Computed values

free-standing HfO<sub>2</sub> slab (parent phase: tetragonal P42/nmc, orientation: (112), cation layers: 8), Miller indices referred to a 3.6 × 3.6 × 5.2 Å cell, 2 H<sub>2</sub>O adsorbed per 36 Å² surface cell on each side by r²SCAN+rVV10 (remark: not checked against measurements; it may have no barrier to the lower form; only metastable) -> change from the bulk in the spacing between cation layers 1 and 2 (counted from the surface, mean of both faces) -5.8 %, change from the bulk in the spacing between cation layers 2 and 3 (counted from the surface, mean of both faces) 4.2 %, change from the bulk in the spacing between cation layers 3 and 4 (counted from the surface, mean of both faces) -0.6 %, change from the bulk in the spacing between cation layers 4 and 5 (counted from the surface, mean of both faces) 0.8 %
unsupported (101) nanosheet comprising 8 cationic layers of orthorhombic Pca21-ZrO<sub>2</sub>, c as the polar axis, uptake of 4 H<sub>2</sub>O per surface plus transfer of 1 H⁺ from the positive to the negative surface, cell area 37 Å² by r²SCAN+rVV10 (remark: not checked against measurements) -> change from the bulk in the spacing between cation layers 1 and 2 (counted from the polarization's positive face) 1.6 %, change from the bulk in the spacing between cation layers 2 and 3 (counted from the polarization's positive face) -2.7 %, change from the bulk in the spacing between cation layers 3 and 4 (counted from the polarization's positive face) 1.9 %, change from the bulk in the spacing between cation layers 4 and 5 (counted from the polarization's positive face) -0.8 %
self-standing TiO<sub>2</sub>(010) film of 6 cationic layers derived from the bulk brookite structure, Miller indices referred to a 9.2 × 5.4 × 5.1 Å cell, 2 H<sub>2</sub>O adsorbed per 47 Å² surface cell on each side by r²SCAN+rVV10 (remark: not checked against measurements) -> change from the bulk in the spacing between cation layers 1 and 2 (counted from the surface, mean of both faces) -0.4 %, change from the bulk in the spacing between cation layers 2 and 3 (counted from the surface, mean of both faces) 0.1 %, change from the bulk in the spacing between cation layers 3 and 4 (counted from the surface, mean of both faces) 0.0 %
unsupported (110) slab of rutile SnO<sub>2</sub> (space group P42/mnm) containing 6 cation layers, 2×1 surface cell, no adsorbates by r²SCAN+rVV10 (remark: this method missed its lab check) -> change from the bulk in the spacing between cation layers 1 and 2 (counted from the surface, mean of both faces) 1.2 %, change from the bulk in the spacing between cation layers 2 and 3 (counted from the surface, mean of both faces) -0.1 %, change from the bulk in the spacing between cation layers 3 and 4 (counted from the surface, mean of both faces) -0.1 %